Compound	Symmetry	Functional	Remark	Formation energy [eV/atom]
rhombohedral Zr2S3	R-3	r²SCAN+SOC	doubtful: it includes the strain energy of another functional's geometry	-1.85